Calculated properties

reaction Ru(C6H6)(chd)* → Ru(chd)* + C6H6* on Ru(10-15) precovered with 11.8 H per nm², 1.69 nm² cell, chd: 1,3-cyclohexadiene by harmonic transition-state theory on optB88-vdW//rev-vdW-DF2 (remark: the same calculation in rev-vdW-DF2 missed its lab check on clean surfaces' barriers; may be too fast, as any rise to the separated fragments isn't counted) => common logarithm of the reaction probability per surface collision from the gas phase at 300 °C, layer blocking not included 0.0
RhCl(PF3)2* → RhCl(PF3)* + PF3* on Rh(111) precovered with 23.5 B atoms/nm², cell cross-section 1.57 nm^2 by harmonic transition-state theory on RPBE//rev-vdW-DF2 (remark: the layer has a lower arrangement that the search missed; the barrier may be far too high, as the path may not begin at the reactant's lowest pose; the surface itself rearranges; the search may have missed a lower arrangement of the layer; may be too fast, as any rise to the separated fragments isn't counted) => log10 of the reaction probability per incident gas molecule at 300 °C 0.0
reaction Co(acac)3* → Co(CH3C(O)CHC(CH2)O)(acac)2* + H* on Si-terminated CoSi2(111) precovered with 5.4 Cl per nm², 1.49 nm² cell, acac: acetylacetonate by harmonic transition-state theory on rev-vdW-DF2 (remark: this method missed its lab check on clean surfaces' barriers; any barrier to entering the layer is left out; may be too fast, as any rise to the separated fragments isn't counted) => common logarithm of the reaction probability per surface collision from the gas phase at 300 °C, layer blocking not included -6.8
reaction MoH2Cp2* → MoH2(cyclo[CCHCHCHCH])(Cp)* + H* on Mo(321) precovered with 1.8 (Cp) per nm², cell cross-section 1.67 nm^2 by harmonic transition-state theory on rev-vdW-DF2 (remark: this method missed its lab check on clean surfaces' barriers; any barrier to entering the layer is left out; may be too fast, as any rise to the separated fragments isn't counted) => common logarithm of the reaction probability per surface collision from the gas phase at 300 °C, layer blocking not included 0.0